Calculated properties

* adsorbed CH on Al/Cu-terminated η2-CuAl(001), axes b < c < a, 1.23 nm² cell: rev-vdW-DF2 work function (0.8 per nm²) 4.04 eV, mean Bader charge per adsorbate (0.8 per nm²) -1.67 e, work function (4.1 per nm²) 4.02 eV, mean Bader charge per adsorbate (4.1 per nm²) -1.69 e